Computed values

Formula & Space group & Theory & Result \\
\hline
MnVO$_4$ & Cm, monoclinic & r2SCAN+U & hole mass along the b-axis 1.9 m₀; hole effective mass along [001] 11 m₀ \\
C$_6$H$_{16}$BrN & P2$_1$, monoclinic & r2SCAN+rVV10 & hole mass along the b-axis 9.3 m₀; effective mass of holes at an angle of 9° to [10$\bar{1}$] 12 m₀; effective mass of holes at an angle of 10° to [101] 15 m₀ \\
KRhSeS & R3m, rhombohedral & r2SCAN meta-GGA & m$_h$* (ab plane) 1.3 m₀; hole effective mass along [001] 2.2 m₀ \\
Cs$_2$LiGeCl$_5$ & Cmc2$_1$, orthorhombic & r2SCAN+rVV10 & hole effective mass along the a axis 1.9 m₀; hole effective mass along [001] 3.2 m₀; hole mass along the b-axis 29 m₀ \\
UOIBr$_2$ & C2/m, monoclinic & r2SCAN+rVV10 & hole mass along the b-axis 0.46 m₀; m* of holes at 10° from the a-axis 34 m₀ \\
alpha-Sn2P2O7 & P21/c & r2SCAN meta-GGA & effective mass of holes at an angle of 18° to [10$\bar{1}$] 1.2 m₀; hole mass along the b-axis 1.5 m₀; effective mass of holes at an angle of 3° to [101] 3.0 m₀ \\
LiSrIBr$_2$ & P2$_1$/m, monoclinic & r2SCAN+rVV10 & hole mass along the b-axis 5.2 m₀; effective hole mass along a direction tilted 10° from the normal to the a–b plane 11 m₀; m* of holes at 10° from the a-axis 19 m₀ \\
TlMgSbCl$_6$ & P312, trigonal & r2SCAN+rVV10 & m$_h$* (ab plane) 2.3 m₀; hole effective mass along [001] 1.7 m₀ \\
CsMgAlF$_6$ & Imma, orthorhombic & r2SCAN meta-GGA & hole mass along the b-axis 5.5 m₀; hole effective mass along [001] 29 m₀; hole effective mass along the a axis 36 m₀ \\
C$_3$H$_5$KN$_4$O$_3$S & P2$_1$/c, monoclinic & r2SCAN+rVV10 & hole mass along the b-axis 9.4 m₀; hole effective mass along [001] 12 m₀ \\
Sr$_4$SbSe$_2$Cl & I4/mmm, tetragonal & r2SCAN+rVV10 & m$_h$* (ab plane) 0.41 m₀; hole effective mass along [001] 0.79 m₀ \\
Ni$_2$FeGeO$_6$ & P1, triclinic & r2SCAN+U & hole mass 2° off the (010) normal 2.4 m₀; valence-band hole effective mass at an angle of 19° to c 7.0 m₀; m* of holes at 19° from the a-axis 15 m₀ \\
Na$_3$FeSe$_3$ & P2$_1$/c, monoclinic & r2SCAN meta-GGA & m* of holes at 3° from the a-axis 1.4 m₀; effective hole mass along a direction tilted 3° from the normal to the a–b plane 3.9 m₀; hole mass along the b-axis 7.3 m₀ \\
C$_{10}$H$_{13}$BiCl$_2$O$_2$ & P$\bar{1}$, triclinic & r2SCAN+rVV10 & m* of holes at 8° from the a-axis 2.3 m₀; hole mass m$_h$ at 21° off the b-axis 4.6 m₀; m$_h$* (⊥ ab plane) 19 m₀ \\
CsCaTbCl$_6$ & P312, trigonal & r2SCAN+rVV10 & m$_h$* (ab plane) 6.6 m₀; hole effective mass along [001] 7.3 m₀ \\
Li$_2$HfSe$_2$S & Immm, orthorhombic & r2SCAN meta-GGA & hole effective mass along the a axis 0.16 m₀; hole mass along the b-axis 0.77 m₀; hole effective mass along [001] 1.2 m₀ \\